compound  space group  method  result
Cs3 I6 In1 Na2  C2/m  r2SCAN+rVV10  volume per atom 45 Å³/atom
Ag1 Au1 Pt1 Zn1  P4mm  r2SCAN  intensity reflection coefficient at 450 nm 55 %; intensity reflection coefficient at 550 nm 65 %; intensity reflection coefficient at 633 nm 71 %; intensity reflection coefficient at 650 nm 73 %
K2Li4UO6  P-3m1  r2SCAN  electron occupation of the 3p subshell per potassium atom 5.9; K 3p-band center vs. VBM (occupied states) -12.51 eV; electron occupation of the 6d subshell per uranium atom 1.9; U 6d-band center vs. VBM (occupied states) -3.23 eV; electron occupation of the 5f subshell per uranium atom 2.5; U 5f-band center vs. VBM (occupied states) -1.67 eV
Ba1 Mg1 Rh1 Sr1  R3m  r2SCAN+rVV10  imaginary part of the interband dielectric function at 0.5 eV 37; imaginary part of the interband dielectric function at 0.75 eV 33; imaginary part of the interband dielectric function at 1 eV 23; imaginary part of the interband dielectric function at 1.25 eV 19; imaginary part of the interband dielectric function at 1.5 eV 17; imaginary part of the interband dielectric function at 2 eV 10